DFT results

| Formula | Symmetry | Method | E_form [eV atom⁻¹] |
|---|---|---|---|
| Ag3Pt2Sc3 | P-62m | hybrid DFT (HSE06) | -0.8 |